Simulation summary

At the B2GP-PLYP-D3(BJ)//ωB97X-D3(BJ) level, ICl2 → ICl + Cl (gas phase) (remark: not checked against measurements) shows a bond dissociation energy (BDE) at 0 K of 0.85 eV.
According to r²SCAN on r²SCAN+rVV10 geometries, a surface Ru atom (bonded to 9 Ru, and to N of the adsorbate; 0.1 Å above the adsorbate-free surface's top heavy atom) beside intact adsorbed HNMe2 on adsorbate-free Ru(0001) (0.99 nm⁻² coverage) has a Bader charge on Ru in the ground state of 0.10 e and a net Bader charge of the core-ionized ruthenium atom, core-hole charge included of -0.18 e.
According to PBEsol on HSE06 geometries, Ni on Hf's site in monoclinic HfO2 in P21/c (charge +1, spin 1/2, about C1 symmetry, nucleus: Hf with 7 O at 2.03 to 2.40 Å, 2.4 Å from the atom with the most spin) (remark: a lower, rearranged state exists; the ground state is unsure) has a net unpaired spin inside the atomic Voronoi polyhedron of -0.007 electrons.
According to r²SCAN+rVV10, a 3-atom Ta cluster on monolayer WS2 (lowest form found, unreacted with the surface) (remark: this method missed its lab check; rests on an intact structure that is metastable against reacting with the surface) has an Eb = [n E_adatom/slab − E_cluster/slab − (n − 1) E_slab]/n of 2.36 eV, an energy per atom above the bulk-metal reference of 3.60 eV and an Eb/n relative to isolated gas-phase atoms (positive = bound) of 4.71 eV.
According to ωB97X-D3(BJ), gaseous CH2ClI⁺ (doublet, cation of: chloroiodomethane) has a C partial atomic charge (Hirshfeld) of 0.00 e, a net charge on each H atom from Hirshfeld population analysis of 0.11 e, a Cl partial atomic charge (Hirshfeld) of 0.19 e, an I partial atomic charge (Hirshfeld) of 0.60 e, an unpaired spin population on carbon from Hirshfeld analysis of 0.01 and an integrated spin density on each H atom (Hirshfeld partitioning) of 0.00.
According to rev-vdW-DF2, a 4-layer stack of InSe in AbbA BccB CaaC AbbA stacking (stacking written from the bottom layer up, anion sites capitalized, field-effect doping with two symmetric gates, 300 K electronic temperature, no relaxation upon doping) (remark: not checked against measurements) has a fraction of carriers in layer 1 from the bottom at an electron density of 0.3×10¹³ cm⁻² of 0.21, a fraction of carriers in layer 2 from the bottom at an electron density of 0.3×10¹³ cm⁻² of 0.26, a fraction of carriers in layer 3 from the bottom at an electron density of 0.3×10¹³ cm⁻² of 0.28, a fraction of carriers in layer 4 from the bottom at an electron density of 0.3×10¹³ cm⁻² of 0.25, a fraction of carriers in layer 1 from the bottom at an electron density of 1×10¹³ cm⁻² of 0.22 and a fraction of carriers in layer 2 from the bottom at an electron density of 1×10¹³ cm⁻² of 0.27.
According to a collision-limit estimate on PBE0-D3(BJ), the gas-phase reaction PbH4 → PbH3 + H (remark: not checked against measurements) has an upper-bound log10 k(p→∞) at 200 °C, with k in s⁻¹ of -12.5, an upper-bound log10 k(p→∞) at 300 °C, with k in s⁻¹ of -7.3 and an upper-bound log10 k(p→∞) at 400 °C, with k in s⁻¹ of -3.7.
At the HSE06 ΔSCF on r²SCAN+rVV10 geometries level, a Si atom (bonded to H and 3 Cl, and to O of the surface) of intact adsorbed SiHCl3 on bare alpha-Al2O3 (0001) (0.73 nm⁻² coverage) (remark: not checked against measurements; at best metastable, as a reacted form is lower; a bond of the surface opens) shows a Si 2p3/2 binding energy shift vs. gaseous SiHCl3 (reference Si bonded to H and 3 Cl) of -0.73 eV.